Fe (110)/TiW (110) [bcc (110)] interface, coincidence cell 3 | r2SCAN+rVV10 | work of separation 4.89 J/m² | shortest distance across 2.34 Å | contact potential 0.0177 eV
HgCdO2 (010)/WSe2 (0001) interface | r2SCAN+rVV10 | work of separation 0.400 J/m² | shortest distance across 3.04 Å | interface dipole 0.216 eV
TaB2 (10-11)/B2O3 (01-11) interface | r2SCAN+rVV10 (remark: this method failed a lab check: work of separation) | work of separation 0.494 J/m²
GeS (100)/Li3As (0001) interface | r2SCAN+rVV10 | work of separation 0.504 J/m² | shortest distance across 2.44 Å | interface dipole 0.851 eV
Al (111)/PdTe2 (0001) interface | r2SCAN+rVV10 | work of separation 1.06 J/m² | shortest distance across 2.72 Å | contact potential -0.797 eV
Tm2O3 (110)/K2PtCl4 (201) interface | r2SCAN+rVV10 | work of separation 0.477 J/m² | shortest distance across 2.52 Å | interface dipole 0.0627 eV
SrGa4O7 (100)/BeSiN2 (100) interface | r2SCAN+rVV10 | work of separation 2.95 J/m² | shortest distance across 1.61 Å | interface dipole 1.79 eV
P63/mmc TaS2(0001) on Fm-3m LaH2(111) | r2SCAN+rVV10 | work of separation 2.35 J/m² | shortest distance across 2.72 Å | contact potential 3.55 eV
Pt2Si3 (0001)/Ru (0001) interface | r2SCAN+rVV10 | work of separation 3.96 J/m² | shortest distance across 2.30 Å | contact potential -0.391 eV
RuSb2 (110)/LaGaO3 (100) interface | r2SCAN+rVV10 | work of separation 0.640 J/m² | shortest distance across 2.13 Å | interface dipole 0.444 eV
Im-3m Mo(100) on Fm-3m SrSe(100), fit 2 | r2SCAN+rVV10 (remark: this method failed a lab check: work of separation) | work of separation 1.24 J/m²
Pbam Ru5Si3(010) on Fm-3m Cu(100) | r2SCAN+rVV10 | work of separation 3.50 J/m² | shortest distance across 2.35 Å | contact potential -0.0797 eV
Pm-3m BaSnO3(100) on F-43m BN(100) | r2SCAN+rVV10 | work of separation 2.65 J/m² | shortest distance across 1.37 Å | interface dipole 0.140 eV
NaErS2 (0001)/MgGeN2 (100) interface | r2SCAN+rVV10 | work of separation 0.581 J/m² | shortest distance across 2.43 Å | interface dipole -1.48 eV
hexagonal MoTe2 (0001)/Ag2BaGeS4 (110) interface | r2SCAN+rVV10 | work of separation 0.431 J/m² | shortest distance across 2.75 Å | interface dipole -0.403 eV
I41/amd Sn(101) on P63/mmc Ti2GaN(10-10) | r2SCAN+rVV10 | work of separation 1.52 J/m² | shortest distance across 2.50 Å | contact potential 0.0979 eV
P4/nmm LaOF(100) on I-42d CuInSe2(110) | r2SCAN+rVV10 | work of separation 1.13 J/m² | shortest distance across 1.98 Å | interface dipole -2.42 eV
V (110)/TiN (110) (rock salt structure) | r2SCAN+rVV10 | work of separation 4.47 J/m² | work of adhesion (at most twice the metal's surface energy) 4.47 J/m² | contact angle 58.1 degrees | spacing 1.40 Å
FeSi (100)/Zr3GeO8 (101) interface | r2SCAN+rVV10 | work of separation 1.81 J/m² | shortest distance across 1.77 Å | interface dipole 0.778 eV
LaBi (100)/CsAuCl3 (001) interface | r2SCAN+rVV10 (remark: this method failed a lab check: work of separation) | work of separation 0.254 J/m²
TiB2 (10-12)/TiAl3 (001) interface | r2SCAN+rVV10 | work of separation 3.94 J/m² | shortest distance across 2.17 Å | contact potential 0.776 eV
Pnma Ca3SiO(110) on P42/mnm TiO2(110) | r2SCAN+rVV10 | work of separation 1.56 J/m² | shortest distance across 2.24 Å | interface dipole -2.18 eV
Cmcm SnSe(010) on Imm2 SrSi6N8(100) | r2SCAN+rVV10 | work of separation 0.791 J/m² | shortest distance across 2.12 Å | interface dipole -0.267 eV
Na (110)/Ti5Si4 (001) interface, coincidence cell 2 | r2SCAN+rVV10 | work of separation 1.24 J/m² | shortest distance across 2.85 Å | contact potential -1.47 eV
CaCd2P2 (0001)/TaON (100) interface | r2SCAN+rVV10 | work of separation 0.601 J/m² | shortest distance across 2.27 Å | interface dipole -0.884 eV
LaAsTe (100)/SnO (001) interface | r2SCAN+rVV10 | work of separation 0.452 J/m² | shortest distance across 3.47 Å | interface dipole -1.36 eV
P63mc AlN(11-20) on I4/mmm CsAuCl3(001) | r2SCAN+rVV10 | work of separation 0.293 J/m² | shortest distance across 2.39 Å | interface dipole 1.49 eV
NbTe4 (100)/Ni3C (10-14) interface, coincidence cell 2 | r2SCAN+rVV10 | work of separation 2.19 J/m² | shortest distance across 2.41 Å | contact potential 0.455 eV
Lu (0001)/WS2 (0001) interface | r2SCAN+rVV10 (remark: this method failed a lab check: work of separation) | work of separation 1.53 J/m²
tetragonal MoO2 (100)/La2SiO5 (10-1) interface, coincidence cell 2 | r2SCAN+rVV10 (remark: this method failed a lab check: work of separation) | work of separation 0.944 J/m²
Bi (0001)/α-W (100) interface, coincidence cell 4 | r2SCAN+rVV10 | work of separation 2.45 J/m² | shortest distance across 2.76 Å | contact potential -0.527 eV
NbB (001)/Ba2ZrO4 (001) interface | r2SCAN+rVV10 (remark: this method failed a lab check: work of separation) | work of separation 1.81 J/m²